First-principles data

MoOCl$_3$ [C2], substitutional nitrogen impurity at the oxygen site (NO), 1 in 6 by HISS (remark: doubtful: the result may have an error that comes from the set-up or the analysis) => largest spin moment on one atom 0.515 μB
GdBiO4 [C2/c] by DFT-r2SCAN => largest spin moment on one atom 6.924 μB
In$_4$MnMgS$_8$ [R3m] by DFT-r2SCAN (remark: not the ground state) => largest spin moment on one atom 4.472 μB
Tl2ReBr6 [C2/m] by r²SCAN+rVV10 (remark: not the ground state) => largest spin moment on one atom 2.136 μB
FeRaLiF$_6$(11$\bar{2}$0) slab [P312], 8.0 Å film by EV93 => largest spin moment on one atom 4.193 μB
tetragonal MgF$_2$, substitutional bismuth impurity at the magnesium site (BiMg), 1 in 8 by DFT-HSE06 (remark: doubtful: differences from other cells or methods may come from unequal k-meshes, smearings or other settings) => largest spin moment on one atom 0.212 μB
K2FeCuC6N6 [P-1] by DFT-PBEsol => largest spin moment on one atom 0.611 μB
BiMnCuSe$_3$(010) slab [P2$_1$/m], 7.8 Å film by r²SCAN+rVV10 (remark: not the ground state) => largest spin moment on one atom 4.414 μB
RhCuF$_6$ [R$\bar{3}$] by PBEsol+SOC => largest spin moment on one atom 0.787 μB, largest orbital moment on one atom, in size 0.086 μB
VNb$_2$O$_6$ [C2/m] by DFT-HSE06 => largest spin moment on one atom 2.666 μB
CaCrF5 [C2/c] by r²SCAN+rVV10 => largest spin moment on one atom 2.365 μB
EuI$_2$ [Pnma] by DFT-r2SCAN => largest spin moment on one atom 6.987 μB
Ni2VPO7 [Cm], Cr substituting for Ni, 1 in 6 by DFT-r2SCAN (remark: doubtful: two programs disagree under PBEsol) => largest spin moment on one atom 2.516 μB
AgCuCr$_2$SbS$_6$ [C2] by DFT (LDA) => largest spin moment on one atom 2.599 μB, hole mass (harmonic mean over directions) 0.715 m_e
AlAu$_2$Ti(110) slab [P4/mmm], 8.6 Å film by DFT (LDA) => largest spin moment on one atom 0.800 μB
Zr$_2$I$_5$Cl [Amm2], substitutional tellurium impurity at the iodine site (TeI) (site 2 of 3), 5% Te by HSE06+D3(BJ) => largest spin moment on one atom 0.215 μB
monoclinic UPd₂S₄ [C2/c] by DFT-PBEsol (remark: doubtful: the moment doesn't fit the electron count, so bands are partly filled on this k-mesh) => largest spin moment on one atom 1.847 μB
RbNiBr3 [P63/mmc], (11-20) surface, 14.5 Å film by HSEsol (remark: not the ground state) => largest spin moment on one atom 1.630 μB
Cu$_2$MnTeO$_6$ [R3] by DFT-PBEsol (remark: doubtful) => largest spin moment on one atom 2.379 μB
tetragonal ErBi₂O₄I [P4/mmm] by DFT-PBEsol => largest spin moment on one atom 2.854 μB
VAl2Cl8 [C2/c] by DFT-r2SCAN => largest spin moment on one atom 2.608 μB
MnFe2CoNi2 [P4/mmm], (110) surface, 3.4 Å film by DFT-PBEsol (remark: doubtful) => largest spin moment on one atom 3.720 μB
TiHf$_2$Mg$_3$N$_6$, (100)-cut slab, about 13 Å thick (on the ordered crystal's own axes), with Mn for the outermost Mg by HISS => largest spin moment on one atom 4.211 μB
tetragonal HfO$_2$, substitutional tungsten impurity at the hafnium site (WHf), 1 in 16 by DFT-HSE06 (remark: doubtful: two programs disagree under PBEsol) => largest spin moment on one atom 1.149 μB